First-principles data

negatively charged NV center in cubic SiC strained by (+2%, +2%, +2%) with ¹³C and ²⁹Si abundances of 0.53% and 2.68%
functional: r2SCAN with broken-symmetry determinants
energy of the spin-zero state above the triplet: 0.19 eV

NV⁻ defect with three cap-site Si atoms in diamond
functional: r2SCAN energies of spin-polarised determinants
energy of the spin-zero state above the triplet: 0.25 eV

VV (q = 0) in 3C-SiC with one back Sn and isotope fractions of 3.25% C-13 and 0.5% Si-29
functional: r2SCAN with broken-symmetry determinants
energy of the spin-zero state above the triplet: 0.16 eV